First-principles data

| formula | space group | system | functional | result |
|---|---|---|---|---|
| trigonal Pb3Cu3Sb2WO14 | P321 | - | CHGNet 0.3.0 (machine-learned potential) | lowest optical phonon frequency at Γ (imaginary shown as negative) -91.56 cm-1 |
| orthorhombic SbNbO4 | Cmmm | pressurized to 8 GPa | LDA | lowest optical phonon frequency at Γ (imaginary shown as negative) -167.9 cm-1 |
| tetragonal GaSbP2 | P-4m2 | keeping the GaAlP2 lattice | MACE-MPA-0 (machine-learned potential) | lowest optical phonon frequency at Γ (imaginary shown as negative) -75.06 cm-1 |
| rhombohedral lutetium tantalate | R-3m | - | PET-OMat-S+D3(BJ) (machine-learned potential) | lowest optical phonon frequency at Γ (imaginary shown as negative) 38.83 cm-1 |
| rock-salt indium arsenide | - | (111) in-plane biaxial strain of -0.8% | GFN1-xTB (tight binding) | lowest optical phonon frequency at Γ (imaginary shown as negative) 205.3 cm-1 |
| In4Te2SeS | P3m1 | - | PET-OMat-S+D3(BJ) (machine-learned potential) | lowest optical phonon frequency at Γ (imaginary shown as negative) 17.26 cm-1 |
| tetragonal SrCaHf2O6 | I-42m | - | MACE-MPA-0 (machine-learned potential) | lowest optical phonon frequency at Γ (imaginary shown as negative) -127.4 cm-1 |
| Cd2SeTe | R-3m | - | GGA-PBEsol | lowest optical phonon frequency at Γ (imaginary shown as negative) 37.73 cm-1 |
| germanium | - | atomically thin sheet | PBE+D3(BJ) | lowest optical phonon frequency at Γ (imaginary shown as negative) -137.3 cm-1 |
| NbMo7N8 | P3m1 | - | MACE-MPA-0 (machine-learned potential) | lowest optical phonon frequency at Γ (imaginary shown as negative) 34.72 cm-1 |
| rhombohedral TiSiC2 | R3m | uniaxially strained by +1% along [0001] | GGA-PBE | lowest optical phonon frequency at Γ (imaginary shown as negative) 168.8 cm-1 |
| hexagonal AgCuN | P-6m2 | - | GGA-PBEsol | lowest optical phonon frequency at Γ (imaginary shown as negative) 98.19 cm-1 |
| hexagonal AgAl | P-6m2 | - | PET-MAD-S 1.6 (machine-learned potential) | lowest optical phonon frequency at Γ (imaginary shown as negative) 116.5 cm-1 |
| SiGe | Pmma | -2.4% uniaxial strain along [001], other dimensions held | GGA-PBE | lowest optical phonon frequency at Γ (imaginary shown as negative) 94.67 cm-1 |
| trigonal Zn4SSeTe2 | P3m1 | - | GGA-PBE | lowest optical phonon frequency at Γ (imaginary shown as negative) 31.58 cm-1 |
| LiZnAuSn | F-43m | - | PET-OMat-S (machine-learned potential) | lowest optical phonon frequency at Γ (imaginary shown as negative) 80.40 cm-1 |
| monoclinic In3AlP4 | Cm | - | GGA-PBEsol | lowest optical phonon frequency at Γ (imaginary shown as negative) 52.33 cm-1 |
| orthorhombic Ge2SSe | Pmn21 | - | LDA | lowest optical phonon frequency at Γ (imaginary shown as negative) 46.94 cm-1 |
| hexagonal AlCu | P63/mmc | keeping the SnCu lattice | GGA-PBEsol | lowest optical phonon frequency at Γ (imaginary shown as negative) 107.9 cm-1 |
| trigonal Ga3AlN4 | P3m1 | (0001) in-plane biaxial strain of +3% | PET-MAD-S 1.6 (machine-learned potential) | lowest optical phonon frequency at Γ (imaginary shown as negative) 112.9 cm-1 |
| rhombohedral PbCdSe2 | R3m | - | SevenNet-l3i5 (machine-learned potential) | lowest optical phonon frequency at Γ (imaginary shown as negative) 18.17 cm-1 |
| rhombohedral Li2TaNbO6 | R3 | - | GGA-PBEsol | lowest optical phonon frequency at Γ (imaginary shown as negative) 145.3 cm-1 |
| hexagonal AlCd2InO5 | P63/mmc | - | GGA-PBEsol | lowest optical phonon frequency at Γ (imaginary shown as negative) -55.16 cm-1 |
| LaAl4 | I4/mmm | - | revPBE | lowest optical phonon frequency at Γ (imaginary shown as negative) 111.0 cm-1 |
| trigonal YGaN2 | P3m1 | (0001) in-plane biaxial strain of +1.2% | GGA-PBEsol | lowest optical phonon frequency at Γ (imaginary shown as negative) 123.8 cm-1 |
| tetragonal niobium phosphide | I41md | - | GGA-PBE | lowest optical phonon frequency at Γ (imaginary shown as negative) 179.1 cm-1 |
| rhombohedral La2FeAlO6 | R-3 | - | SevenNet-0 (machine-learned potential) | lowest optical phonon frequency at Γ (imaginary shown as negative) 42.89 cm-1 |
| trigonal Mg2ZnO3 | P-3m1 | - | r²SCAN | lowest optical phonon frequency at Γ (imaginary shown as negative) 142.3 cm-1; ε_∞ (isotropic average) 3.457; n_avg (long-wavelength limit, mean over directions) 1.859; optical birefringence (extraordinary minus ordinary) -0.019 |
| cubic IrSn2 | Fm-3m | pressurized to 3 GPa | LDA | lowest optical phonon frequency at Γ (imaginary shown as negative) 156.8 cm-1 |
| trigonal cadmium metaarsenate | P-31m | (0001) in-plane biaxial strain of -0.75% | GGA-PBEsol | lowest optical phonon frequency at Γ (imaginary shown as negative) 134.1 cm-1; ε_∞ (isotropic average) 4.123; n_avg (long-wavelength limit, mean over directions) 2.030; optical birefringence (extraordinary minus ordinary) -0.150 |
| cubic MoPtSi | F-43m | - | r²SCAN | lowest optical phonon frequency at Γ (imaginary shown as negative) 216.2 cm-1 |
| TiHfCN | P4/mmm | -1.6% uniaxial strain along [001] | PET-OMAD-S (machine-learned potential) | lowest optical phonon frequency at Γ (imaginary shown as negative) 227.9 cm-1 |